[PBEsol] spinel MgRh2O4, uniaxial [001] strain of -1% (remark: doubtful): orientationally averaged effective hole mass (harmonic average) = 2.807 mₑ
[LDA] ScNbMnCo (space group P4mm), in the unit cell of ScVMnCo (remark: doubtful): mean density of states in a window of roughly ±0.2 eV centred on EF = 0.412 states/eV per atom
[PBE+D3(BJ)] rock-salt InSe: crystal density = 6.460 g cm⁻³, mean nearest-neighbour (NN) spacing = 2.920 angstrom, lattice parameter a = 5.841 angstrom, shortest interatomic distance involving In = 2.920 angstrom; vs expt.: InSe (phase not stated): density = 5.55 g/cm³
[PBEsol] TiVMoN3 (space group P3m1) (remark: doubtful: it includes the strain energy of another functional's geometry): formation energy = -1.38 eV per atom